Cs2PaO4 (I4/mmm)
functional: r2SCAN
electronic density of states at the Fermi level N(EF): 0.24 per eV per atom

Y3Rh2Au (P4/mmm)
functional: r2SCAN
electronic density of states at the Fermi level N(EF): 0.56 per eV per atom

scandium platinum boride (Sc2PtB6) (Pbam)
functional: r2SCAN
electronic density of states at the Fermi level N(EF): 0.26 per eV per atom

Sc3Pd2Zn4 (C2/m)
functional: r2SCAN
electronic density of states at the Fermi level N(EF): 0.62 per eV per atom

silver copper selenide (AgCu3Se2) (C2/m)
functional: r2SCAN
electronic density of states at the Fermi level N(EF): 0.028 per eV per atom

Ti5SiSb2 (I4/mcm)
functional: r2SCAN
electronic density of states at the Fermi level N(EF): 0.79 per eV per atom

Sc4Ni2CuAg intermetallic (R-3m)
functional: r2SCAN
electronic density of states at the Fermi level N(EF): 0.72 per eV per atom

Yb2Sn intermetallic (P63/mmc)
functional: r2SCAN
electronic density of states at the Fermi level N(EF): 0.73 per eV per atom

chromium iron cobalt germanide (CrFe4Co10Ge5) (R-3m)
functional: r2SCAN
electronic density of states at the Fermi level N(EF): 0.20 per eV per atom

YbPtIn2 intermetallic (Cmcm)
functional: r2SCAN
electronic density of states at the Fermi level N(EF): 0.75 per eV per atom

Ba4Au3Sn intermetallic (Pmm2)
functional: r2SCAN
electronic density of states at the Fermi level N(EF): 0.65 per eV per atom

YSc2PtAu2In3 (Amm2)
functional: r2SCAN
electronic density of states at the Fermi level N(EF): 0.43 per eV per atom

rubidium cadmium uranium selenide (Rb2CdU2Se6) (C2/m)
functional: r2SCAN+rVV10
electronic density of states at the Fermi level N(EF): 0.24 per eV per atom

Sc3RuPt2 intermetallic (P-3m1)
functional: r2SCAN
electronic density of states at the Fermi level N(EF): 0.62 per eV per atom

ZrCr2CP (Cmcm)
functional: r2SCAN
electronic density of states at the Fermi level N(EF): 0.41 per eV per atom

Ag3Zn3In intermetallic (P63/m)
functional: r2SCAN
electronic density of states at the Fermi level N(EF): 0.24 per eV per atom

Ba2SrAg3O6 (P4/mmm)
functional: r2SCAN
electronic density of states at the Fermi level N(EF): 0.39 per eV per atom

BaCuIn2 intermetallic (Cmcm)
functional: r2SCAN
electronic density of states at the Fermi level N(EF): 0.42 per eV per atom

yttrium palladium germanide (Y4PdGe3) (Pmm2)
functional: r2SCAN
electronic density of states at the Fermi level N(EF): 0.64 per eV per atom

Hf4C2BiTe (P-6m2)
functional: r2SCAN
electronic density of states at the Fermi level N(EF): 0.31 per eV per atom

BaPt2InSn intermetallic (P4/nmm)
functional: r2SCAN
electronic density of states at the Fermi level N(EF): 0.42 per eV per atom

BaCa2Zn2 intermetallic (Cmmm)
functional: r2SCAN
electronic density of states at the Fermi level N(EF): 0.84 per eV per atom

zirconium gallium aluminum carbide (Zr4GaAlC2) (P-6m2)
functional: r2SCAN
electronic density of states at the Fermi level N(EF): 0.30 per eV per atom

W10GeSi5 (I422)
functional: r2SCAN
electronic density of states at the Fermi level N(EF): 0.46 per eV per atom